{"compound": "trigonal RhRb2F6", "space_group": "P-3m1, #164", "system": "(11-20) facet, 8.8 Å slab", "method": "WC", "work function φ [eV]": 5.8}
{"compound": "tetragonal ordered Cs0.5Rb0.5HCl2", "space_group": "I422, #97", "system": "(100) facet, 14.3 Å slab", "method": "SG4", "ionization potential (IP) [eV]": 6.7}
{"compound": "SrCu2SnSb2", "space_group": "P-3m1", "system": "neutral Cu vacancy, 24-atom cell, from the pure elements", "method": "PET-OMAD-S (machine-learned potential)", "ΔE_f [eV]": 0.0}
{"compound": "Ge5Si", "space_group": "P-62m", "system": "(10-11) surface, 8.8 Å film, hydrogen-capped", "method": "SCAN", "electron affinity (EA) [eV]": 3.3}
{"compound": "Y2LuScO6", "space_group": "P-6m2", "system": "N substituting for O (next to 3 Lu), 1 in 18", "method": "r2SCANh", "remark": "doubtful", "computed largest eigenvalue gap in the neighborhood of the Fermi level [eV]": 2.418}
{"compound": "orthorhombic AuYOSe", "space_group": "Cmme, #67", "system": "H substitutional on O, 1 of 8 replaced", "method": "GGA-PBEsol", "ΔE_sub [eV]": 4.7}
{"compound": "rhombohedral Pb2AsI", "space_group": "R3m, #160", "system": "P substitutional on As, 1 of 7 replaced", "method": "PET-OMat-S (machine-learned potential)", "ΔE_sub [eV]": 0.1}
{"compound": "monoclinic ScSbSeTe2", "space_group": "C2/m, #12", "system": "neutral vacant Te site (next to 3 Sb), 30 atoms/cell", "method": "LDA", "average DOS within approximately ±0.4 eV of the Fermi level [states/eV per atom]": 0.222}
{"compound": "spinel disodium tungstate", "system": "neutral vacant Na site, vs. pure elements, 28 atoms/cell", "method": "GGA-PBEsol", "ΔE_f [eV]": 5.1}
{"compound": "tetragonal Ta2Si (ditantalum silicide)", "space_group": "I4/mcm, #140", "system": "(100) facet, 12.3 Å slab", "method": "HSE", "average DOS within approximately ±0.2 eV of the Fermi level [states/eV per atom]": 0.554}
{"compound": "In3GaTe2Se2", "space_group": "Pm", "system": "sheet, 2 layers", "method": "r2SCAN+D4+SOC", "remark": "doubtful", "electron affinity (EA) [eV]": 4.4}
{"compound": "monoclinic InZnF5", "space_group": "C2/c, #15", "system": "Se substitutional on F (site 1 of 3), 1 of 20 replaced", "method": "GGA-PBEsol", "computed HOMO-LUMO energy gap ΔE_HL [eV]": 0.890}
{"compound": "τ-manganese aluminum", "space_group": "P4/mmm, #123", "measured": "MnAl (τ, P4/mmm): ordered moment = 1.94 μB (for Mn)", "method": "r²SCAN", "average DOS within approximately ±0.4 eV of the Fermi level [states/eV per atom]": 0.520, "degree of spin polarisation around E_F [%]": -41.71, "maximum spin magnetic moment on a single atom [μB]": 2.885}
{"compound": "orthorhombic FeMoCr", "space_group": "Cmmm, #65", "method": "MACE-MPA-0 (machine-learned potential)", "bulk modulus B [GPa]": 216}
{"compound": "AuGaSe2", "space_group": "P42/m", "system": "(101) surface, 8.8 Å film", "method": "r2SCAN+SOC", "remark": "doubtful: it includes the strain energy of another functional's geometry", "surface energy σ [J/m^2]": 0.3}
{"compound": "monoclinic SnSi2Ge3", "space_group": "Pm, #6", "method": "HSE", "computed largest eigenvalue gap in the neighborhood of the Fermi level [eV]": 0.758, "computed HOMO-LUMO energy gap ΔE_HL [eV]": 0.758}